Task: estimate the r2SCAN ΔSCF on r2SCAN+rVV10 geometries result for an N atom (in a molecule with no bond to the surface; bonded to 2 C and Zr; one of 4 alike) of intact adsorbed Zr(NMe2)4 on amorphous SiO2 with 4.1 Si-CH3 per nm² (coverage 0.69 per nm²) (remark: its lab check passed, but had no case like this; one small patch, and a learned potential made the glass).
Answer: binding energy Eb of the nitrogen 1s level with respect to the vacuum level of the surface without adsorbates (calibrated to one measured line) 402.17 eV

Task: estimate the r2SCAN ΔSCF on r2SCAN+rVV10 geometries result for an N atom (in C4H15HfN4; bonded to 2 H and N; accepting an H bond from N) of the adsorbed product of the step N-Hf(NMe2)3* + N2H4 → N-Hf(NMe2)2(NHNH2)* + HNMe2 (earlier: Hf(NMe2)4 binds at N-H and loses NMe2 as HNMe2) on β-Si3N4(0001) (6.0 NH2/nm², 6.0 NH/nm²) (adsorbed at an areal density of 0.67/nm²) (remark: its lab check passed, but had no case like this; the product may have lower forms).
Answer: binding energy Eb of the nitrogen 1s level with respect to the vacuum level of the surface without adsorbates (calibrated to one measured line) 403.78 eV, N 1s core-level shift with respect to the substrate line 3.36 eV, ΔBE_initial(N 1s) vs. substrate peak 2.26 eV and relaxation contribution to the N 1s chemical shift with respect to the substrate peak 1.10 eV